At the PBEsol level, a (001)-oriented slab of TlCO2H (slab thickness of about 9 Å) shows a lattice constant a of 6.839 Å, a lattice constant b of 7.891 Å and a z_max − z_min of the atomic positions of 7.504 Å.
At the r²SCAN+rVV10 level, substitutional Ga on the Zn site (Ga_Zn) in TiFe4Zn [F-43m, #216] (1-in-4 replacement) (remark: doubtful: it includes the strain energy of another functional's geometry) shows a ΔE_sub of -0.60 eV.
According to MACE-MPA-0 (machine-learned potential), HfB(001) surface [Cmcm, #63] (9.6 Å thick layer) has a surface formation energy of 2.52 J m⁻².
At the r2SCAN level, a neutral In-site vacancy (V_In) in famatinite-type In0.25Ga0.75P (32-site supercell) (remark: doubtful: the moment doesn't fit the electron count, so bands are partly filled on this k-mesh) shows a total magnetic moment per cell of 0.775 Bohr magnetons and a maximum atom-resolved spin moment of 0.093 Bohr magnetons.
At the r²SCAN-L level, substitutional Fe on the Ni site (Fe_Ni) (next to 3 Ge and 3 Si) in Pt4Ni4Ge5Si3 [Cm, #8] (1-in-8 replacement) (remark: doubtful: it includes the strain energy of another functional's geometry) shows a ΔE_sub of 0.29 eV.
According to r²SCAN+D3(BJ), a 2D sheet of TaPt2S3Se3 [Cm, #8] (1-layer) has a ΔE_f of -0.53 eV atom⁻¹.
According to PET-OMat-S (machine-learned potential), NiPd3Pt4Bi8 [P-3m1, #164] has a G_H of 24.25 GPa, an E_Hill of 66.88 GPa, a second-order elastic constant C11 of 119.3 GPa, a second-order elastic constant C12 of 81.18 GPa, a second-order elastic constant C13 of 74.01 GPa and a second-order elastic constant C33 of 131.1 GPa.
According to PBEsol, Pd2TeSe2S [P21] has a shortest interatomic contact of 2.250 Å.
At the HSE06 level, Ba5Sr4Mg(110) surface [P4/mmm, #123] (12.3 Å thick layer) shows a theoretical electronic band gap of 0.00 eV.
At the HSE06 level, ErAgW2O8 [C2/m, #12] shows a theoretical occupied-unoccupied gap of 4.415 eV and a maximum atom-resolved spin moment of 2.960 Bohr magnetons.
According to LDA (VWN), neutral antisite Au on the Ni sublattice (Au_Ni) in Mg4NiAu2 [R-3m, #166] (28-site supercell) has a mean density of states in a window of roughly ±0.4 eV centred on E_F of 0.341 states/eV per atom.
According to PBEsol, FePt2Pd2Ni3 [P2/m, #10] has a ΔE_f of -0.03 eV atom⁻¹.
At the HSE06 level, La3AuAl3Si2(10-10) surface [P-62m, #189] (12.5 Å thick layer) shows a theoretical electronic band gap of 0.00 eV.
At the PET-OMat-S (machine-learned potential) level, a neutral Si-site vacancy (V_Si) in HfMoSi [Pnma, #62] (supercell size: 24 atoms, reference: pure elements) shows a defect formation enthalpy ΔH_f of 3.75 eV.
According to PBEsol, substitutional Cl on the Se site (Cl_Se) (next to 2 Mn) in CsGdMnSe3 [Cmcm, #63] (1-in-18 replacement) (remark: not the ground state) has a total magnetic moment per cell of 71 Bohr magnetons and a maximum atom-resolved spin moment of 6.997 Bohr magnetons.
At the BEEF-vdW level, Pb5CdS6(010) surface [C2/m, #12] (18.5 Å thick layer) shows an E_vac − E_CBM of 3.92 eV.